Relaxed structures from a DFT study of N on C's site at the Si core of the basal 90° Shockley partial in SiC (P63mc)

They can include metastable forms and reference structures, such as a clean host or a free molecule. Learned potentials proposed many of the starting structures, and made any amorphous part.

The defect in the dipole's cell (C447NSi448, charge +2, net moment 1 μB), relaxed in r2SCAN:
896
Lattice="19.5304 -20.1947 -1.4829 17.7455 20.1947 1.5496 0 0 12.3107" pbc="T T T"
C 7.01 -2.978 -0.085
Si 5.332 -2.253 -0.104
C 19.096 -17.97 -0.034
Si 20.9 -17.345 -0.035
C 20.98 -15.452 -0.011
C 15.683 -15.425 -0.014
Si 17.465 -14.798 -0.009
Si 22.776 -14.827 -0.004
C 17.497 -12.908 0.013
C 22.813 -12.922 0.022
Si 15.737 -12.273 0.015
Si 21.042 -12.287 0.02
Si 26.389 -12.317 0.045
C 10.429 -10.415 0.024
C 15.735 -10.397 0.033
C 21.051 -10.391 0.04
Si 13.964 -9.774 0.034
Si 19.273 -9.76 0.041
Si 24.619 -9.751 0.049
C 8.648 -7.95 0.005
Si 10.42 -7.353 0.038
C 31.81 -5.313 0.028
Si 6.934 -4.851 -0.033
Si 28.176 -4.586 0.035
C 33.731 -2.811 -0.007
C 28.164 -2.596 0.001
Si 31.968 -2.155 -0.021
C 26.398 -10.397 0.051
C 13.941 -7.899 0.052
C 19.25 -7.863 0.06
C 24.615 -7.831 0.064
C 29.972 -7.825 0.051
Si 15.696 -7.256 0.061
Si 21.021 -7.233 0.066
Si 26.398 -7.184 0.065
C 10.412 -5.506 0.062
C 15.645 -5.374 0.085
C 20.968 -5.339 0.087
C 26.382 -5.257 0.079
Si 12.139 -4.816 0.085
Si 17.392 -4.727 0.09
Si 22.735 -4.698 0.093
C 12.084 -2.933 0.133
C 17.28 -2.834 0.114
C 22.622 -2.801 0.121
Si 15.482 -2.218 0.124
Si 20.791 -2.189 0.117
Si 26.219 -2.089 0.126
C 20.58 -0.304 0.135
Si 18.769 0.323 0.127
Si 10.32 -2.406 0.157
C 15.259 -0.333 0.152
Si 13.428 0.279 0.198
Si 24.036 0.368 0.188
C 25.834 -0.227 0.291
C 9.897 -0.573 0.453
C 8.309 -0.558 1.1
C 29.618 -0.169 1.3
C 4.435 -2.875 1.447
Si 7.889 -2.39 1.441
C 2.927 -0.318 1.411
Si 4.758 0.293 1.364
Si 31.414 0.385 1.425
C 4.936 2.184 1.429
Si 6.778 2.767 1.438
Si 18.242 -17.331 1.506
C 23.655 -15.472 1.531
C 18.323 -15.441 1.527
Si 14.837 -14.77 1.53
Si 20.11 -14.811 1.531
C 14.856 -12.893 1.55
Si 7.766 -7.347 1.538
C 7.779 -5.494 1.521
C 30.989 -2.751 1.53
Si 2.712 -2.214 1.45
Si 34.666 -2.188 1.527
Si 29.202 -2.057 1.497
C 34.865 -0.291 1.496
Si 36.68 0.333 1.504
C 31.561 2.276 1.491
Si 33.36 2.888 1.508
Si 28.158 3.038 1.542
C 6.819 4.676 1.494
C 28.187 4.86 1.528
Si 29.954 5.462 1.543
Si 10.43 10.435 1.543
C 15.799 12.311 1.53
C 21.1 12.284 1.533
Si 17.584 12.931 1.527
Si 22.871 12.889 1.535
Si 12.241 12.972 1.528
C 17.642 14.825 1.506
C 22.908 14.764 1.511
Si 14.099 15.482 1.503
Si 19.435 15.452 1.5
C 19.551 17.35 1.469
Si 17.809 17.995 1.471
C 20.149 -12.913 1.555
C 25.487 -12.946 1.577
Si 13.094 -12.265 1.552
Si 18.384 -12.281 1.556
Si 23.712 -12.297 1.567
C 13.087 -10.405 1.568
C 18.387 -10.394 1.575
C 23.724 -10.39 1.583
Si 11.313 -9.802 1.566
Si 16.614 -9.763 1.576
Si 21.942 -9.756 1.583
Si 27.291 -9.752 1.594
C 11.302 -7.944 1.577
C 16.588 -7.875 1.596
C 21.927 -7.851 1.601
C 27.295 -7.82 1.6
Si 13.054 -7.294 1.593
Si 18.352 -7.242 1.602
Si 23.705 -7.214 1.606
Si 29.079 -7.178 1.588
C 13.019 -5.423 1.62
C 18.295 -5.355 1.625
C 23.664 -5.312 1.626
C 29.09 -5.235 1.575
Si 9.542 -4.915 1.602
Si 14.752 -4.75 1.629
Si 20.053 -4.715 1.63
Si 25.442 -4.655 1.628
Si 30.921 -4.663 1.563
C 10.511 2.086 1.649
C 15.941 2.202 1.65
C 21.253 2.229 1.644
C 26.45 2.383 1.612
Si 12.305 2.769 1.647
Si 17.701 2.838 1.639
Si 22.983 2.882 1.639
C 12.238 4.672 1.604
C 17.617 4.726 1.611
C 22.924 4.761 1.608
Si 8.627 5.286 1.561
Si 14.021 5.331 1.603
Si 19.378 5.367 1.606
Si 24.659 5.438 1.594
C 8.636 7.219 1.555
C 13.993 7.24 1.578
C 19.341 7.258 1.582
C 24.645 7.301 1.577
C 29.954 7.321 1.559
Si 12.204 7.863 1.569
Si 17.558 7.88 1.578
Si 22.867 7.898 1.578
Si 28.181 7.929 1.562
C 12.207 9.779 1.55
C 17.551 9.771 1.557
C 22.857 9.767 1.562
Si 15.776 10.407 1.551
Si 21.088 10.399 1.555
Si 26.397 10.385 1.565
C 9.557 -3.086 1.667
C 14.653 -2.858 1.661
C 19.937 -2.821 1.654
C 25.35 -2.749 1.663
Si 12.868 -2.259 1.681
Si 18.125 -2.201 1.655
Si 23.482 -2.165 1.665
C 17.925 -0.316 1.669
C 23.219 -0.282 1.713
Si 16.107 0.31 1.682
Si 21.413 0.339 1.678
C 12.579 -0.377 1.764
Si 10.705 0.187 1.892
Si 26.613 0.534 1.855
Si 7.492 0.207 2.747
Si 28.812 0.549 2.794
C 5.618 -0.359 2.875
C 19.094 -17.97 3.042
Si 20.9 -17.345 3.042
Si 6.934 -4.851 3.045
C 7.01 -2.978 2.993
Si 5.332 -2.253 2.974
C 32.203 -0.26 2.991
Si 2.072 0.321 2.959
Si 34.028 0.352 3.03
C 7.684 2.105 2.967
C 2.236 2.213 2.982
C 34.188 2.24 3.048
C 29.012 2.389 3.025
Si 4.055 2.826 2.976
Si 30.771 2.955 3.046
Si 5.93 5.331 3.034
C 14.973 14.843 3.046
C 20.288 14.808 3.044
Si 22.07 15.423 3.041
Si 16.778 15.464 3.041
C 16.889 17.364 3.015
C 20.98 -15.451 3.066
C 15.685 -15.423 3.064
Si 17.465 -14.798 3.07
Si 22.776 -14.827 3.073
C 17.497 -12.907 3.091
C 22.813 -12.922 3.1
Si 15.738 -12.272 3.093
Si 21.042 -12.287 3.098
Si 26.389 -12.317 3.123
C 10.429 -10.416 3.101
C 15.735 -10.396 3.111
C 21.051 -10.391 3.117
C 26.398 -10.397 3.129
Si 13.964 -9.775 3.111
Si 19.273 -9.759 3.118
Si 24.619 -9.751 3.126
C 8.648 -7.951 3.083
C 13.941 -7.899 3.129
C 19.25 -7.863 3.138
C 24.615 -7.832 3.142
C 29.972 -7.825 3.128
Si 10.42 -7.353 3.115
Si 15.696 -7.256 3.138
Si 21.022 -7.233 3.143
Si 26.398 -7.185 3.143
C 10.412 -5.506 3.14
C 31.808 -5.312 3.104
Si 28.176 -4.589 3.111
C 33.725 -2.807 3.071
C 28.164 -2.602 3.075
Si 31.958 -2.157 3.058
Si 9.545 2.692 3.139
C 9.528 4.626 3.118
C 14.937 4.71 3.148
C 20.279 4.737 3.15
C 25.552 4.827 3.131
C 30.811 4.818 3.073
Si 11.321 5.296 3.133
Si 16.71 5.354 3.144
Si 22.029 5.385 3.143
Si 27.301 5.469 3.092
C 11.311 7.22 3.11
C 16.672 7.252 3.12
C 21.998 7.268 3.121
C 27.299 7.322 3.097
Si 9.53 7.863 3.094
Si 14.884 7.872 3.114
Si 20.219 7.886 3.118
Si 25.52 7.917 3.111
C 9.537 9.788 3.083
C 14.882 9.773 3.093
C 20.208 9.768 3.098
C 25.513 9.772 3.105
Si 13.105 10.415 3.087
Si 18.438 10.404 3.092
Si 23.737 10.388 3.098
C 13.125 12.331 3.07
C 18.457 12.3 3.07
C 23.74 12.259 3.079
Si 14.92 12.943 3.066
Si 20.234 12.919 3.068
C 15.645 -5.374 3.163
C 20.969 -5.339 3.165
C 26.382 -5.258 3.156
Si 12.139 -4.816 3.163
Si 17.392 -4.727 3.168
Si 22.736 -4.698 3.172
C 12.084 -2.933 3.21
C 17.279 -2.835 3.192
C 22.625 -2.799 3.202
Si 10.32 -2.406 3.234
Si 15.481 -2.218 3.202
Si 20.792 -2.19 3.196
Si 26.225 -2.097 3.202
C 15.258 -0.333 3.23
C 20.585 -0.304 3.216
Si 18.77 0.323 3.207
C 13.248 2.171 3.199
C 18.61 2.215 3.183
C 23.878 2.26 3.181
Si 15.02 2.818 3.184
Si 20.357 2.853 3.178
Si 25.573 2.975 3.158
Si 13.428 0.279 3.276
Si 24.031 0.373 3.258
C 25.84 -0.226 3.356
C 9.897 -0.573 3.53
C 8.309 -0.558 4.178
C 29.535 -0.194 4.398
Si 4.759 0.293 4.442
C 4.435 -2.875 4.525
Si 7.889 -2.39 4.519
Si 2.712 -2.214 4.528
C 2.927 -0.318 4.489
Si 31.403 0.404 4.518
C 4.935 2.184 4.506
Si 6.778 2.767 4.515
C 19.55 17.35 4.547
Si 17.809 17.995 4.548
C 18 19.892 4.522
Si 18.245 -17.33 4.585
C 23.654 -15.472 4.608
C 18.325 -15.441 4.605
Si 14.837 -14.771 4.607
Si 20.111 -14.811 4.609
C 14.856 -12.893 4.628
C 20.149 -12.913 4.632
Si 13.094 -12.265 4.629
Si 18.384 -12.28 4.633
Si 23.712 -12.297 4.644
C 13.087 -10.404 4.646
Si 11.313 -9.803 4.644
Si 7.766 -7.348 4.615
C 7.779 -5.494 4.598
Si 30.92 -4.665 4.641
C 30.985 -2.751 4.609
Si 34.666 -2.187 4.603
Si 29.189 -2.079 4.586
C 34.868 -0.29 4.569
Si 36.681 0.334 4.578
C 31.573 2.281 4.58
Si 33.361 2.889 4.592
Si 28.172 3.025 4.599
C 6.819 4.676 4.571
C 28.182 4.862 4.619
Si 8.627 5.286 4.638
Si 29.952 5.458 4.618
C 8.636 7.219 4.632
C 29.955 7.32 4.637
Si 12.204 7.863 4.647
Si 28.182 7.927 4.64
C 12.207 9.779 4.628
C 17.551 9.771 4.634
C 22.858 9.766 4.64
Si 10.43 10.434 4.621
Si 15.776 10.407 4.628
Si 21.088 10.398 4.633
Si 26.397 10.384 4.643
C 15.799 12.311 4.608
C 21.1 12.284 4.611
Si 17.584 12.931 4.605
Si 22.871 12.889 4.612
Si 12.241 12.972 4.605
C 17.642 14.825 4.583
C 22.908 14.764 4.588
Si 14.097 15.484 4.58
Si 19.435 15.452 4.578
C 25.487 -12.946 4.654
C 18.388 -10.393 4.653
C 23.724 -10.39 4.661
Si 16.614 -9.762 4.654
Si 21.942 -9.756 4.661
Si 27.291 -9.752 4.671
C 11.302 -7.945 4.655
C 16.588 -7.874 4.674
C 21.928 -7.851 4.679
C 27.295 -7.82 4.678
Si 13.053 -7.295 4.67
Si 18.352 -7.242 4.68
Si 23.706 -7.214 4.684
Si 29.079 -7.179 4.666
C 13.019 -5.423 4.697
C 18.296 -5.355 4.703
C 23.667 -5.311 4.704
C 29.09 -5.238 4.653
Si 9.542 -4.915 4.68
Si 14.752 -4.751 4.707
Si 20.053 -4.715 4.708
Si 25.445 -4.655 4.707
C 9.557 -3.086 4.744
C 14.652 -2.859 4.739
C 19.937 -2.821 4.732
C 25.36 -2.746 4.745
Si 18.125 -2.202 4.733
Si 23.49 -2.165 4.745
C 17.926 -0.316 4.747
C 10.511 2.086 4.726
C 15.942 2.202 4.728
C 21.26 2.229 4.721
C 26.443 2.381 4.705
Si 12.305 2.769 4.725
Si 17.702 2.838 4.717
Si 22.99 2.883 4.717
C 12.238 4.672 4.682
C 17.618 4.726 4.688
C 22.927 4.761 4.685
Si 14.021 5.331 4.681
Si 19.379 5.367 4.684
Si 24.664 5.434 4.672
C 13.993 7.24 4.656
C 19.341 7.258 4.66
C 24.647 7.298 4.654
Si 17.558 7.88 4.656
Si 22.869 7.897 4.656
Si 12.867 -2.259 4.759
C 12.579 -0.377 4.841
C 23.24 -0.279 4.796
Si 16.107 0.31 4.76
Si 21.421 0.34 4.758
Si 26.559 0.553 4.895
Si 10.705 0.187 4.97
Si 7.492 0.207 5.824
C 5.618 -0.359 5.952
Si 2.072 0.321 6.036
Si 28.898 0.563 5.952
C 7.684 2.105 6.045
C 19.095 -17.97 6.122
Si 20.9 -17.345 6.12
C 20.98 -15.451 6.144
C 15.687 -15.423 6.142
Si 17.466 -14.798 6.147
Si 6.934 -4.851 6.122
C 7.01 -2.978 6.071
C 33.728 -2.809 6.148
Si 5.332 -2.253 6.051
Si 31.962 -2.156 6.135
C 32.217 -0.261 6.06
Si 34.034 0.352 6.102
C 2.235 2.213 6.059
C 34.196 2.24 6.128
C 29.001 2.392 6.131
Si 4.054 2.826 6.053
Si 30.774 2.955 6.131
Si 5.93 5.331 6.111
C 13.125 12.33 6.147
C 18.457 12.3 6.147
Si 14.92 12.943 6.143
Si 20.234 12.919 6.145
C 14.973 14.843 6.122
C 20.288 14.808 6.122
Si 22.07 15.423 6.118
Si 16.778 15.465 6.118
C 16.889 17.365 6.092
Si 22.776 -14.827 6.151
C 17.498 -12.907 6.168
C 22.813 -12.922 6.177
Si 15.739 -12.271 6.17
Si 21.042 -12.286 6.176
Si 26.389 -12.317 6.201
C 10.428 -10.416 6.18
C 15.735 -10.395 6.189
C 21.051 -10.391 6.195
C 26.398 -10.397 6.207
Si 13.964 -9.774 6.189
Si 19.273 -9.759 6.196
Si 24.619 -9.752 6.204
C 8.648 -7.951 6.16
C 13.941 -7.899 6.207
C 19.25 -7.863 6.216
C 24.615 -7.832 6.219
C 29.972 -7.825 6.206
Si 10.42 -7.353 6.193
Si 15.696 -7.256 6.216
Si 21.022 -7.232 6.221
Si 26.398 -7.186 6.221
C 10.412 -5.506 6.217
C 15.645 -5.374 6.241
C 20.97 -5.339 6.242
C 26.384 -5.259 6.235
C 31.809 -5.314 6.181
Si 12.138 -4.816 6.24
Si 17.392 -4.727 6.246
Si 22.737 -4.697 6.249
Si 28.18 -4.595 6.193
C 28.173 -2.617 6.162
Si 9.545 2.692 6.217
C 9.528 4.626 6.196
C 14.937 4.71 6.226
C 20.281 4.737 6.227
C 25.554 4.828 6.21
C 30.809 4.817 6.153
Si 11.321 5.296 6.21
Si 16.71 5.354 6.222
Si 22.031 5.385 6.221
Si 27.303 5.473 6.17
C 11.311 7.22 6.188
C 16.672 7.252 6.198
C 21.999 7.267 6.198
C 27.298 7.326 6.178
Si 9.531 7.863 6.172
Si 14.884 7.872 6.192
Si 20.219 7.885 6.195
Si 25.521 7.917 6.189
C 9.537 9.788 6.16
C 14.882 9.773 6.17
C 20.209 9.767 6.175
C 25.512 9.773 6.183
Si 13.105 10.415 6.164
Si 18.438 10.404 6.169
Si 23.737 10.388 6.176
C 23.739 12.259 6.156
C 12.084 -2.933 6.288
C 17.279 -2.835 6.27
C 22.626 -2.799 6.278
Si 10.32 -2.406 6.312
Si 15.481 -2.218 6.28
Si 20.794 -2.19 6.273
Si 26.251 -2.103 6.283
C 15.258 -0.333 6.307
C 20.589 -0.304 6.292
Si 18.772 0.324 6.284
Si 24.06 0.385 6.339
C 13.248 2.171 6.277
C 18.613 2.215 6.26
C 23.881 2.263 6.264
Si 15.02 2.818 6.261
Si 20.361 2.853 6.255
Si 25.576 2.976 6.258
C 25.934 -0.218 6.447
Si 13.428 0.279 6.354
C 9.897 -0.573 6.608
C 8.309 -0.558 7.256
C 29.621 -0.201 7.484
Si 4.758 0.293 7.519
C 4.435 -2.875 7.602
Si 7.889 -2.39 7.597
Si 2.712 -2.214 7.605
C 2.927 -0.318 7.566
C 34.869 -0.29 7.646
Si 31.426 0.392 7.597
C 4.935 2.184 7.584
Si 6.778 2.767 7.593
C 6.819 4.676 7.649
C 19.55 17.35 7.624
Si 17.808 17.995 7.625
C 17.999 19.892 7.599
Si 18.244 -17.331 7.664
C 23.655 -15.472 7.686
C 18.324 -15.441 7.683
Si 14.838 -14.769 7.683
Si 20.111 -14.811 7.687
C 14.857 -12.892 7.705
C 20.149 -12.913 7.71
C 25.487 -12.946 7.732
Si 13.095 -12.264 7.706
Si 18.384 -12.281 7.711
Si 23.712 -12.297 7.722
C 13.088 -10.404 7.724
C 18.388 -10.394 7.731
C 23.724 -10.39 7.739
Si 11.313 -9.801 7.721
Si 16.614 -9.762 7.732
Si 21.942 -9.756 7.738
Si 27.291 -9.752 7.749
C 11.302 -7.944 7.732
Si 7.766 -7.347 7.693
Si 13.054 -7.294 7.748
Si 29.079 -7.18 7.745
C 7.779 -5.494 7.676
C 29.093 -5.239 7.734
Si 30.925 -4.668 7.72
C 30.997 -2.76 7.688
Si 34.667 -2.188 7.681
Si 29.21 -2.074 7.664
Si 36.682 0.334 7.656
C 31.582 2.278 7.66
Si 33.364 2.888 7.67
Si 28.164 3.034 7.699
C 28.183 4.87 7.701
Si 8.627 5.286 7.716
Si 29.952 5.461 7.696
C 8.636 7.219 7.71
C 13.993 7.24 7.734
C 19.341 7.258 7.737
C 24.647 7.3 7.732
C 29.955 7.322 7.715
Si 12.204 7.863 7.725
Si 17.558 7.88 7.733
Si 22.869 7.897 7.733
Si 28.182 7.927 7.719
C 12.207 9.779 7.705
C 17.551 9.771 7.712
C 22.858 9.766 7.717
Si 10.43 10.434 7.699
Si 15.776 10.407 7.706
Si 21.088 10.398 7.711
Si 26.397 10.384 7.721
C 15.799 12.311 7.685
C 21.1 12.284 7.689
Si 17.584 12.931 7.682
Si 22.871 12.889 7.69
Si 12.241 12.971 7.683
C 17.642 14.825 7.66
C 22.908 14.764 7.666
Si 14.098 15.483 7.658
Si 19.434 15.452 7.655
C 16.588 -7.875 7.752
C 21.928 -7.851 7.757
C 27.296 -7.82 7.756
Si 18.352 -7.242 7.758
Si 23.706 -7.214 7.762
C 13.019 -5.423 7.775
C 18.296 -5.355 7.78
C 23.667 -5.31 7.781
Si 9.542 -4.915 7.757
Si 14.752 -4.75 7.784
Si 20.053 -4.715 7.785
Si 25.446 -4.652 7.784
C 9.557 -3.086 7.822
C 14.652 -2.859 7.817
C 19.937 -2.821 7.808
C 25.362 -2.743 7.818
Si 12.867 -2.259 7.837
Si 18.125 -2.202 7.809
Si 23.494 -2.166 7.819
C 17.926 -0.316 7.823
Si 16.107 0.31 7.837
Si 21.428 0.341 7.83
C 10.511 2.086 7.804
C 15.942 2.202 7.804
C 21.261 2.229 7.799
C 26.438 2.391 7.8
Si 12.305 2.769 7.803
Si 17.703 2.838 7.794
Si 22.992 2.881 7.802
C 12.238 4.672 7.759
C 17.618 4.726 7.765
C 22.928 4.76 7.764
Si 14.021 5.331 7.758
Si 19.379 5.367 7.761
Si 24.665 5.435 7.75
C 12.579 -0.377 7.919
C 23.257 -0.28 7.866
Si 10.705 0.187 8.047
Si 26.641 0.554 8.057
Si 7.492 0.207 8.902
C 5.617 -0.359 9.03
Si 28.839 0.552 8.983
C 7.01 -2.978 9.148
Si 5.332 -2.253 9.129
C 32.231 -0.263 9.144
Si 2.072 0.321 9.114
C 7.684 2.105 9.122
C 2.236 2.213 9.137
Si 4.055 2.826 9.131
C 19.098 -17.97 9.199
Si 20.901 -17.345 9.198
C 20.981 -15.451 9.222
C 15.684 -15.425 9.22
Si 17.465 -14.798 9.225
Si 22.776 -14.827 9.229
C 17.497 -12.908 9.246
Si 15.738 -12.272 9.247
C 8.648 -7.95 9.238
Si 6.934 -4.851 9.2
C 33.732 -2.811 9.227
C 28.172 -2.599 9.238
Si 31.968 -2.157 9.213
Si 34.038 0.349 9.183
C 34.194 2.239 9.209
C 29.016 2.397 9.221
Si 30.774 2.957 9.203
C 30.814 4.82 9.229
Si 5.93 5.331 9.189
Si 27.301 5.47 9.249
Si 9.531 7.863 9.25
C 9.537 9.788 9.238
C 14.882 9.773 9.248
Si 13.105 10.415 9.242
Si 18.438 10.404 9.247
C 13.125 12.33 9.225
C 18.457 12.3 9.225
C 23.739 12.259 9.234
Si 14.92 12.943 9.22
Si 20.234 12.919 9.223
C 14.973 14.842 9.2
C 20.288 14.808 9.199
Si 22.07 15.423 9.196
Si 16.778 15.464 9.195
C 16.89 17.364 9.169
C 22.813 -12.922 9.255
Si 21.042 -12.286 9.253
Si 26.389 -12.317 9.278
C 10.429 -10.414 9.257
C 15.735 -10.396 9.267
C 21.051 -10.391 9.273
C 26.399 -10.397 9.285
Si 13.964 -9.774 9.267
Si 19.273 -9.759 9.274
Si 24.619 -9.751 9.282
C 13.941 -7.899 9.285
C 19.25 -7.863 9.293
C 24.615 -7.831 9.297
C 29.973 -7.826 9.285
Si 10.42 -7.353 9.271
Si 15.696 -7.256 9.294
Si 21.022 -7.232 9.299
Si 26.398 -7.184 9.298
C 10.412 -5.506 9.295
C 15.645 -5.374 9.319
C 20.969 -5.339 9.319
C 26.384 -5.256 9.312
C 31.811 -5.315 9.261
Si 12.139 -4.816 9.318
Si 17.392 -4.727 9.323
Si 22.737 -4.697 9.326
Si 28.179 -4.587 9.27
C 17.279 -2.835 9.347
Si 20.794 -2.19 9.348
C 18.611 2.215 9.336
C 23.879 2.26 9.35
Si 9.545 2.692 9.294
Si 15.02 2.818 9.338
Si 20.358 2.853 9.333
Si 25.571 2.98 9.332
C 9.528 4.626 9.274
C 14.937 4.71 9.303
C 20.279 4.737 9.304
C 25.551 4.833 9.294
Si 11.321 5.296 9.288
Si 16.71 5.354 9.299
Si 22.029 5.385 9.299
C 11.311 7.22 9.265
C 16.673 7.252 9.275
C 21.998 7.268 9.275
C 27.299 7.323 9.26
Si 14.884 7.872 9.269
Si 20.219 7.886 9.273
Si 25.52 7.917 9.268
C 20.208 9.768 9.253
C 25.513 9.773 9.261
Si 23.737 10.389 9.253
C 12.084 -2.933 9.366
C 22.626 -2.799 9.352
Si 10.32 -2.406 9.39
Si 15.481 -2.218 9.357
Si 26.23 -2.085 9.366
C 15.258 -0.333 9.384
C 20.59 -0.304 9.364
Si 13.428 0.279 9.431
Si 18.773 0.324 9.358
Si 24.054 0.371 9.431
C 13.248 2.171 9.354
C 25.859 -0.219 9.54
C 9.897 -0.573 9.686
C 8.309 -0.558 10.333
C 2.926 -0.318 10.644
C 29.612 -0.178 10.558
Si 4.758 0.293 10.597
Si 18.246 -17.331 10.74
C 4.434 -2.875 10.68
Si 7.889 -2.39 10.674
Si 2.711 -2.214 10.683
Si 29.206 -2.062 10.741
C 34.875 -0.292 10.725
Si 36.684 0.333 10.734
Si 31.415 0.382 10.669
C 4.935 2.184 10.662
C 31.564 2.274 10.743
Si 6.778 2.767 10.671
Si 28.162 3.032 10.749
C 6.819 4.676 10.727
C 17.642 14.825 10.738
C 22.907 14.764 10.744
Si 14.1 15.482 10.736
Si 19.435 15.452 10.733
C 19.551 17.35 10.702
Si 17.809 17.995 10.703
C 18.001 19.892 10.676
C 23.655 -15.472 10.764
C 18.325 -15.442 10.76
Si 14.836 -14.774 10.761
Si 20.111 -14.811 10.764
C 14.852 -12.897 10.783
C 20.149 -12.913 10.788
C 25.487 -12.946 10.81
Si 13.093 -12.264 10.784
Si 18.384 -12.281 10.789
Si 23.712 -12.297 10.8
C 13.087 -10.404 10.801
C 18.388 -10.394 10.808
C 23.724 -10.39 10.816
Si 11.313 -9.801 10.799
Si 16.614 -9.762 10.809
Si 21.942 -9.756 10.816
Si 27.291 -9.751 10.827
C 11.302 -7.943 10.81
C 16.588 -7.875 10.83
C 21.928 -7.851 10.834
C 27.295 -7.819 10.834
Si 7.766 -7.347 10.771
Si 13.054 -7.294 10.826
Si 18.352 -7.242 10.835
Si 23.705 -7.214 10.839
Si 29.079 -7.178 10.822
C 7.779 -5.493 10.754
C 29.091 -5.235 10.81
Si 9.542 -4.915 10.835
Si 30.923 -4.664 10.797
C 30.993 -2.754 10.765
Si 34.67 -2.188 10.759
Si 33.362 2.887 10.751
C 12.238 4.672 10.837
C 17.617 4.726 10.843
C 22.923 4.761 10.842
C 28.189 4.857 10.788
Si 8.627 5.286 10.794
Si 14.021 5.331 10.836
Si 19.378 5.367 10.838
Si 24.658 5.439 10.827
Si 29.954 5.463 10.768
C 8.636 7.219 10.788
C 13.993 7.24 10.811
C 19.341 7.258 10.815
C 24.644 7.303 10.81
C 29.954 7.321 10.793
Si 12.204 7.863 10.802
Si 17.558 7.88 10.811
Si 22.867 7.899 10.811
Si 28.181 7.93 10.797
C 12.207 9.779 10.783
C 17.551 9.771 10.789
C 22.857 9.767 10.795
Si 10.43 10.434 10.777
Si 15.776 10.407 10.784
Si 21.088 10.399 10.788
Si 26.396 10.385 10.798
C 15.799 12.311 10.763
C 21.099 12.284 10.766
Si 17.584 12.931 10.76
Si 22.871 12.889 10.767
Si 12.242 12.971 10.762
C 13.019 -5.423 10.853
C 18.296 -5.355 10.858
C 23.665 -5.311 10.859
Si 14.752 -4.75 10.862
Si 20.053 -4.715 10.863
Si 25.443 -4.653 10.861
C 9.557 -3.086 10.9
C 14.653 -2.858 10.894
C 19.937 -2.821 10.885
C 25.351 -2.749 10.896
Si 12.867 -2.259 10.914
Si 18.126 -2.202 10.886
Si 23.484 -2.163 10.897
C 17.927 -0.316 10.899
C 23.222 -0.281 10.947
Si 16.108 0.31 10.914
Si 21.417 0.338 10.911
C 10.511 2.086 10.881
C 15.942 2.202 10.882
C 21.253 2.229 10.877
C 26.452 2.394 10.884
Si 12.305 2.769 10.88
Si 17.702 2.838 10.871
Si 22.983 2.881 10.876
C 12.579 -0.377 10.997
Si 10.705 0.187 11.125
Si 26.613 0.551 11.126
Si 7.492 0.207 11.98
C 5.618 -0.36 12.108
Si 28.815 0.537 12.051
C 32.234 -0.264 12.217
Si 2.071 0.321 12.193
C 7.684 2.105 12.2
C 2.236 2.213 12.215
Si 4.055 2.826 12.209
C 16.892 17.363 12.248
Si 34.039 0.348 12.258
C 34.198 2.239 12.284
N 29.015 2.408 12.267
Si 30.784 2.958 12.278
C 30.799 4.807 12.306
Si 5.93 5.331 12.267
Si 27.294 5.478 12.323
C 11.311 7.22 12.343
C 27.296 7.327 12.333
Si 9.531 7.863 12.327
Si 14.885 7.872 12.347
Si 25.518 7.919 12.345
C 9.537 9.788 12.316
C 14.882 9.773 12.326
C 20.208 9.768 12.331
C 25.512 9.774 12.339
Si 13.105 10.415 12.32
Si 18.437 10.404 12.325
Si 23.736 10.389 12.331
C 13.126 12.33 12.303
C 18.457 12.3 12.303
C 23.739 12.26 12.312
Si 14.92 12.943 12.299
Si 20.234 12.919 12.301
C 14.974 14.842 12.279
C 20.288 14.808 12.277
Si 22.069 15.423 12.274
Si 16.779 15.464 12.273
C 13.248 2.171 12.432
C 18.609 2.215 12.415
C 23.871 2.259 12.42
Si 9.545 2.692 12.372
Si 15.02 2.818 12.416
Si 20.355 2.853 12.41
Si 25.559 2.983 12.402
C 9.528 4.626 12.351
C 14.937 4.71 12.381
C 20.278 4.737 12.382
C 25.546 4.835 12.367
Si 11.321 5.296 12.366
Si 16.71 5.354 12.377
Si 22.027 5.386 12.376
C 16.673 7.252 12.353
C 21.997 7.268 12.354
Si 20.218 7.886 12.351
C 17.999 19.892 13.757
